First-principles data

r2SCAN meta-GGA gives the (10-13) surface of PrPdSb (P63/mmc) a surface energy of 0.99 J/m².

r2SCAN meta-GGA predicts that orthorhombic LiPt (Cmcm) has a net spin moment of 0.00 Bohr magnetons per atom.

r²SCAN+rVV10 predicts that NaFe2SbO4(SO4)2 (P-1) has a shear modulus of 31 GPa and a modulus of elasticity in tension of 77 GPa.

r²SCAN+U predicts that monoclinic GeMoO4 (P2_1/c) has a K0 of 244 GPa.